Cd2SeTe [P2], neutral Se vacancy (site 2 of 2), 24-atom cell / DFT-PBEsol (remark: doubtful: it relaxed to a cell whose proportions differ from the given one's by over 8%) / calculated largest energy gap near the Fermi level: 0.932 eV / calculated HOMO-LUMO energy gap ΔEHL: 0.932 eV